Computed values

Task: estimate the HISS result for V_O near the GeO2/Ge(001) interface (interface 1, depth 4.8 Å into a-GeO2, 2 germanium neighbors) (remark: one site in one model; shallow levels aren't counted).
Answer: charge state of lowest formation energy over the whole Ge band gap 0.00 e

Q: What does r2SCAN give for a Si vacancy near the Ge/Si(001) interface with the Ge pseudomorphic (0.7 Å inside Si, measured from interface 1, 2 Ge + 2 Si bonded) (remark: one site in one model; shallow levels aren't counted; a nearby site is lower; a lower state of another sort isn't counted)?
A: The charge state of lowest formation energy over the whole Ge band gap is -2 e.

Q: What does HSE06 give for V_O near the Al2O3/Ge(001) interface (0.4 Å into the amorphous Al2O3 from interface 1, the upper (001) face of germanium against Al2O3) (remark: one site in one model; shallow levels aren't counted)?
A: The charge state of lowest formation energy over the whole Ge band gap is 0.00 e.